Computed values

Q: What does GGA-PBE give for NaWPN4 (I-4)?
A: The V/N is 15.9 Å3/atom.

Q: What does r2SCAN0 give for AlYF6 (R-3)?
A: The calculated direct band gap is 11.15 eV, the mass density is 3.30 g/cm^3 and the ΔE vs. competing phases is 41 meV per atom.

Q: What does HSEsol give for pyrite platinum diphosphide?
A: The calculated direct band gap is 2.23 eV, the mass density is 9.40 g/cm^3 and the ΔE vs. competing phases is -384 meV per atom.
When it is measured, the density is 9.01 g/cm³ (298 K).

Task: estimate the HSE06+D3 result for WCsOF5 (Imm2).
Answer: magnetization M 0.00 μB/atom

Task: estimate the r²SCAN result for TlCuC2N2 (P2_1/c).
Answer: magnetization M 0.00 μB/atom

Q: What does r²SCAN give for GaTcTi2 (F-43m)?
A: The mass density is 7.29 g/cm^3, the ΔE vs. competing phases is 240 meV per atom and the cohesive energy of the solid is 5.00 eV per atom.

Task: estimate the r²SCAN result for Al2W7 (I4/mmm) (non-spin-polarized).
Answer: V/N 15.6 Å3/atom

Q: What does r²SCAN give for FeZn3Se4 (Cm)?
A: The magnetization M is 0.00 μB/atom.